Compound; Method; Remark; Shortest Au–Au interatomic distance [Å]
Σ37 (610)[001] symmetric tilt grain boundary in fcc Au; r2SCAN; a lower structure may exist; 2.73